PbMgP2Se6 (space group R3) was studied in r²SCAN+rVV10, where its net magnetic moment equals 0.00 μB per atom. When NiPS3 (C2/m) is measured, the band gap is 1.6 eV (monoclinic, approximate). Within r²SCAN+rVV10, NiPS<sub>3</sub> (space group C2/m) is found to have a theoretical least direct gap of 1.67 eV. Within r²SCAN, ZrVF<sub>6</sub> (space group Fm-3m) is found to have a density of 3.15 g/cm³, an energy above competing phases of -1 meV/atom and a cohesive energy of 5.62 eV/atom. CsK<sub>2</sub>Au<sub>3</sub>Sb<sub>2</sub> (space group R-3m) was studied in r²SCAN, where its volume equals 32.3 Å³ per atom. Within r²SCAN, Ca<sub>2</sub>InRuO<sub>6</sub> (space group C2/m) is found to have a theoretical least direct gap of 1.36 eV. Within LDA, LaZnSn (space group P-6m2) (compare: structure) is found to have a theoretical band gap in LDA of 0.00 eV. Within r²SCAN, CdMn<sub>2</sub>O<sub>4</sub> (space group I4<sub>1</sub>/a) is found to have a formation energy of -1.86 eV per atom. Ba<sub>2</sub>AcBiO<sub>6</sub> (space group P2<sub>1</sub>/c) was studied in HSE06, where its theoretical least direct gap equals 3.86 eV. Within r²SCAN, Ga<sub>2</sub>Al<sub>4</sub>O<sub>9</sub> (space group C2/m) is found to have a net magnetic moment of 0.00 μB per atom. Within r²SCAN+rVV10, WMo2Te6 (space group Cm) is found to have a net magnetic moment of 0.00 μB per atom. Ge<sub>3</sub>Mo<sub>4</sub>Se<sub>11</sub> (space group P3) was studied in HSE06, where its theoretical least direct gap equals 1.80 eV. Within r²SCAN, ThFeP<sub>2</sub> (space group P4/nmm) is found to have a density of 8.03 g/cm³, an energy above competing phases of 138 meV/atom, a cohesive energy of 5.31 eV/atom and a states at Fermi level of 0.68 per eV per atom.